Within r2SCAN, a neutral missing Sr atom (v(Sr)) in SrIn4Ga3 in P4/mmm, No. 123 (simulation box of 32 atoms) is found to have an average outward relaxation of the first-neighbor shell around the defect of -0.045 Å and a largest displacement magnitude among host-lattice atoms of 0.149 Å.

A neutral Rh-on-Mn antisite (site 3 of 3) in La2Mn3RhP4 in P-4m2 (30-atom cell) was studied in r2SCAN, where its average outward relaxation of the first-neighbor shell around the defect equals 0.097 Å and its largest displacement magnitude among host-lattice atoms equals 0.326 Å.

A neutral missing Ge atom (v(Ge)) (site 1 of 11) in ordered Sn0.25Ge0.6875Si0.0625 in P3m1, No. 156 (simulation box of 48 atoms) was studied in r2SCAN, where its average outward relaxation of the first-neighbor shell around the defect equals -0.247 Å and its largest displacement magnitude among host-lattice atoms equals 0.366 Å.

Within r2SCAN, a neutral missing Ta atom (v(Ta)) in TaNb2N3 in P-3m1, No. 164 (simulation box of 48 atoms) is found to have an average outward relaxation of the first-neighbor shell around the defect of 0.037 Å and a largest displacement magnitude among host-lattice atoms of 0.093 Å.

Within r2SCAN, a neutral C vacancy (next to 3 Hf and 3 Mo) in Ti2Hf2MoC5 in R-3m (40-atom cell) is found to have an average outward relaxation of the first-neighbor shell around the defect of 0.081 Å and a largest displacement magnitude among host-lattice atoms of 0.128 Å.

Within r2SCAN, a neutral Zn antisite on the Si site (Zn(Si)) (site 3 of 3) in Ca2Pt3ZnSi4 in P-4m2, No. 115 (simulation box of 40 atoms) is found to have an average outward relaxation of the first-neighbor shell around the defect of 0.126 Å and a largest displacement magnitude among host-lattice atoms of 0.188 Å.

Within r2SCAN, a neutral missing H atom (v(H)) in NaCaIrH6 in F-43m, No. 216 (simulation box of 72 atoms) is found to have an average outward relaxation of the first-neighbor shell around the defect of 0.003 Å and a largest displacement magnitude among host-lattice atoms of 0.038 Å.

Within r2SCAN, a neutral missing Ca atom (v(Ca)) in Ca3CoIn3Sn2 in P-62m, No. 189 (simulation box of 27 atoms) is found to have an average outward relaxation of the first-neighbor shell around the defect of -0.172 Å and a largest displacement magnitude among host-lattice atoms of 0.501 Å.

A neutral missing N atom (v(N)) (site 5 of 7) in ScGa3Al3N7 in Cm, No. 8 (simulation box of 42 atoms) was studied in r2SCAN, where its average outward relaxation of the first-neighbor shell around the defect equals -0.092 Å and its largest displacement magnitude among host-lattice atoms equals 0.158 Å.

Within HSE06, a neutral Al antisite on the Ga site (Al(Ga)) (site 1 of 3) in YGa6AlN8 in P-42m, No. 111 (simulation box of 32 atoms) is found to have an average outward relaxation of the first-neighbor shell around the defect of -0.050 Å and a largest displacement magnitude among host-lattice atoms of 0.055 Å.

Within PBEsol, a neutral missing Pd atom (v(Pd)) (site 2 of 3) in Fe4PtPd3 in Cmmm, No. 65 (simulation box of 32 atoms) is found to have an average outward relaxation of the first-neighbor shell around the defect of -0.040 Å and a largest displacement magnitude among host-lattice atoms of 0.068 Å.

A neutral missing Cu atom (v(Cu)) in Cu6InO8Cl in Fm-3m, No. 225 (simulation box of 32 atoms) was studied in r2SCAN, where its average outward relaxation of the first-neighbor shell around the defect equals 0.182 Å and its largest displacement magnitude among host-lattice atoms equals 0.249 Å.

A neutral missing Ni atom (v(Ni)) (10-fold site) in LaNi6Cu6 in C2/m, No. 12 (simulation box of 26 atoms) was studied in r2SCAN, where its average outward relaxation of the first-neighbor shell around the defect equals -0.018 Å and its largest displacement magnitude among host-lattice atoms equals 0.112 Å.

A neutral missing Al atom (v(Al)) (8-fold site) in Ru3CoAl4 in P4/mmm, No. 123 (simulation box of 32 atoms) was studied in r2SCAN, where its average outward relaxation of the first-neighbor shell around the defect equals -0.069 Å and its largest displacement magnitude among host-lattice atoms equals 0.098 Å.

Within r2SCAN+D3(BJ), a neutral Te antisite on the Se site (Te(Se)) (site 6 of 7) in ordered W0.75Mo0.25Se1.75Te0.25 in Pm, No. 6 (simulation box of 24 atoms) is found to have an average outward relaxation of the first-neighbor shell around the defect of 0.048 Å and a largest displacement magnitude among host-lattice atoms of 0.053 Å.

Within r2SCAN, a neutral missing Bi atom (v(Bi)) (5-fold site) in Sr2Pd4GeBi3 in P-4m2, No. 115 (simulation box of 30 atoms) is found to have an average outward relaxation of the first-neighbor shell around the defect of -0.714 Å and a largest displacement magnitude among host-lattice atoms of 1.763 Å.

Within r2SCAN+rVV10, a neutral Se antisite on the Pb site (Se(Pb)) in HPbSeBr in C2/m, No. 12 (simulation box of 24 atoms) is found to have an average outward relaxation of the first-neighbor shell around the defect of -0.143 Å and a largest displacement magnitude among host-lattice atoms of 0.541 Å.

Within PBEsol, a neutral missing Pt atom (Va(Pt)) (site 3 of 4) in V2Pt9Au in P4/mmm, No. 123 (simulation box of 24 atoms) is found to have an average outward relaxation of the first-neighbor shell around the defect of -0.057 Å and a largest displacement magnitude among host-lattice atoms of 0.101 Å.

Within r2SCAN, a neutral missing Nb atom (v(Nb)) (next to 8 Ge and 2 Si) in ordered TiNbGe3.5Si0.5 in C2, No. 5 (simulation box of 24 atoms) is found to have an average outward relaxation of the first-neighbor shell around the defect of -0.048 Å and a largest displacement magnitude among host-lattice atoms of 0.182 Å.

Within r2SCAN, a neutral missing Nb atom (v(Nb)) in La2Nb2O5S2 in I4/mmm, No. 139 (simulation box of 33 atoms) is found to have an average outward relaxation of the first-neighbor shell around the defect of 0.207 Å and a largest displacement magnitude among host-lattice atoms of 0.280 Å.

Within r2SCAN, a neutral missing N atom (v(N)) (site 7 of 8) in ordered In0.125Ga0.25Al0.625N in P3m1, No. 156 (simulation box of 64 atoms) is found to have an average outward relaxation of the first-neighbor shell around the defect of 0.039 Å and a largest displacement magnitude among host-lattice atoms of 0.109 Å.

Within r2SCAN, a neutral missing Hf atom (v(Hf)) in HfTi2Ge2 in P4/mbm, No. 127 (simulation box of 30 atoms) is found to have an average outward relaxation of the first-neighbor shell around the defect of -0.077 Å and a largest displacement magnitude among host-lattice atoms of 0.121 Å.

A neutral Sn vacancy (next to 2 Ge and 2 Si) in SnGe6Si in Cm (32-atom cell) was studied in r2SCAN, where its average outward relaxation of the first-neighbor shell around the defect equals -0.188 Å and its largest displacement magnitude among host-lattice atoms equals 0.395 Å.

Within r2SCAN, a neutral missing Ti atom (v(Ti)) (site 2 of 2) in Cu2Ti3O8 in C2/m, No. 12 (simulation box of 26 atoms) (remark: not the ground state) is found to have an average outward relaxation of the first-neighbor shell around the defect of 0.152 Å and a largest displacement magnitude among host-lattice atoms of 0.292 Å.